Q: What does BEEF-vdW + harmonic transition-state theory on rescaled rev-vdW-DF2 geometries and vibrations give for outward O migration at the mixed Si/Ti termination of C54-TiSi2(131) (axes a < b < c, 1.4 O atoms/nm², from its most stable site up to 2.15 Å deep to that on the surface) (remark: not checked against measurements; run without spin, though it may be magnetic)?
A: The decimal logarithm of the rate constant k in reciprocal seconds at 200 °C is 12.0, the decimal logarithm of the rate constant k in reciprocal seconds at 300 °C is 12.2 and the decimal logarithm of the rate constant k in reciprocal seconds at 400 °C is 12.3.

Task: estimate the RPBE//rev-vdW-DF2 result for AlCl2F* → AlCl2* + F* on Al/Ir-terminated IrAl(110) with 11.7 F per nm² already adsorbed (1.02 nm² cell) (remark: the surface itself rearranges; an adsorbed state may be short-lived; the layer has a lower arrangement that the search missed; the layer rearranges into a higher form than its reference, and a lower one may exist; may include a further rebuilding of the surface; only an estimate, as no saddle converged).
Answer: activation energy (Ea) relative to the adsorbed reactant state 1.30 eV